First-principles data

* the reaction CH3CH2I* → CH3CHI* + H* on Mo(110) precovered with 3.6 PF3 per nm², 1.12 nm² cell: harmonic transition-state theory on RPBE//rev-vdW-DF2 (remark: the path may rise further; any barrier to entering the layer is left out; only an estimate, as no saddle converged; further bonds break past the saddle) base-10 logarithm of the reaction probability per incident gas molecule at 300 °C, if not blocked by the layer -10.1
* (CH3)3CNH2* → CH3C(CH2)(CH3)NH2* + H* on Cp-precovered Ir(111) (1.9 Cp/nm²), surface cell area 1.61 nm²: harmonic transition-state theory on RPBE//rev-vdW-DF2 (remark: the layer has a lower arrangement that the search missed; any barrier to entering the layer is left out; may be too fast, as any rise to the separated fragments isn't counted) base-10 logarithm of the reaction probability per incident gas molecule at 300 °C, if not blocked by the layer -15.7
* the reaction Rh(MeCp)(chd)* → Rh(chd)* + (MeCp)* on Rh(211) precovered with 1.7 (MeCp) per nm², 1.78 nm² cell, chd: 1,3-cyclohexadiene: harmonic transition-state theory on RPBE//rev-vdW-DF2 (remark: the layer has a lower arrangement that the search missed; the barrier may be far too high, as the top wasn't joined to the reactant; no saddle, as the path falls straight to the products; may be too fast, as any rise to the separated fragments isn't counted) base-10 logarithm of the reaction probability per incident gas molecule at 300 °C, if not blocked by the layer -20.4
* CH3OH(ads) → CH2OH(ads) + H(ads) on Ru(0001) at a F precoverage of 11.8 nm⁻², surface cell area 1.02 nm²: harmonic transition-state theory on r2SCAN+rVV10//rev-vdW-DF2 (remark: the same calculation in rev-vdW-DF2 missed its lab check on clean surfaces' barriers; the barrier may be too high, as the path starts above the reactants' lowest state; any barrier to entering the layer is left out) base-10 logarithm of the reaction probability per incident gas molecule at 300 °C, if not blocked by the layer -5.4